Within DFT-r2SCAN, orthorhombic ScHfZrAl (Pmmm) is found to have a volume-specific absorption cross-section σ_abs/V of a small sphere in H₂O (400–700 nm) of 17 μm²/μm³ and a volume-specific absorption cross-section σ_abs/V of a small sphere in H₂O (700–1350 nm) of 4.0 μm²/μm³. Mn3Pd5Sn2 (R-3m) was studied in DFT-r2SCAN, where its enthalpy of formation equals -0.5 eV per atom. Within DFT-r2SCAN, AgAl (P21/m) is found to have a volume-specific absorption cross-section σ_abs/V of a small sphere in H₂O (400–700 nm) of 9.1 μm²/μm³ and a volume-specific absorption cross-section σ_abs/V of a small sphere in H₂O (700–1350 nm) of 3.7 μm²/μm³. Within DFT-r2SCAN, tetragonal CaMgRu₂Ge₂ (P4mm) is found to have a magnitude of CQ(Mg) of 4.55 MHz, a max. NQR freq. (Mg) of 1.37 MHz, an electric field gradient Vzz at Ru of 6.93 ×10²¹ V/m², a Ru-site field-gradient asymmetry parameter of 0.39, a magnitude of CQ(Ru) of 77.1 MHz and a max. NQR freq. (Ru) of 22.5 MHz. monoclinic Ba₂CeNpS₆ (P2₁/c) was studied in r2SCAN+rVV10, where its net spin moment equals 0.3 μB per atom. Within r2SCAN + spin-orbit coupling, cubic VCo₂Zn (Fm3̄m) is found to have a Co orbital moment for magnetization along the c axis of 0.044 Bohr magnetons and an orbital moment of Co for a-axis magnetisation of 0.044 Bohr magnetons. Within DFT-r2SCAN, CaBe2N2 (I4/mcm) is found to have a conduction-band effective mass of 0.54 m_e. Within DFT-r2SCAN, orthorhombic ZrAgB (Cmcm) is found to have a ρλ along the worst axis of 55.9 ×10⁻¹⁶ Ω m². tetragonal YMoMnSi₂ (I4̄m2) was studied in DFT-r2SCAN, where its μ0M equals 0.38 T and its spin polarisation P(EF) equals -3 %. rhombohedral Ca₂AgZn₁₆ (R3m) was studied in DFT-r2SCAN, where its bandwidth of hyperbolic dispersion equals 0.00 eV and its mean imaginary part of the interband dielectric function from 800 to 2500 nm equals 57. Within DFT-r2SCAN, tetragonal La₆MgSn (P4/mmm) is found to have a shear modulus of 18.1 GPa, a modulus of elasticity in tension of 46.2 GPa, a Poisson coefficient of 0.28, a theoretical density of 6.14 g/cm³, a bulk modulus under hydrostatic loading of 34.4 GPa and a universal elastic anisotropy (AU) of 0.32. clinopyroxene CaFeGe₂O₆ was studied in r2SCAN+U, where its conduction-band effective mass equals 0.41 m_e.